triclinic lutetium molybdenum oxide (LuMoO4) in #2 (window: 120 400) was studied in r2SCAN meta-GGA, where its absolute Raman efficiency of the dominant line in the 120–400 cm⁻¹ window equals 452.5 10⁻⁹ per cm and steradian, its total Raman dS/dΩ (non-LO modes, 120–400 cm⁻¹) equals 2343.8 10⁻⁹ per cm and steradian, its integrated intensity of the strongest Raman peak between 120 and 400 cm⁻¹ relative to the whole spectrum equals 10 % and its frequency of the highest optical mode at q = 0 neglecting LO–TO splitting equals 834 cm-1.

Within perturbation theory for the Raman spectrum (r²SCAN, on rev-vdW-DF2's modes), monoclinic Sb4O5Br2 in #14 (window: 120 400) is found to have an absolute Raman efficiency of the dominant line in the 120–400 cm⁻¹ window of 739.6 10⁻⁹ per cm and steradian, a total Raman dS/dΩ (non-LO modes, 120–400 cm⁻¹) of 1735.5 10⁻⁹ per cm and steradian and an integrated intensity of the strongest Raman peak between 120 and 400 cm⁻¹ relative to the whole spectrum of 19 %.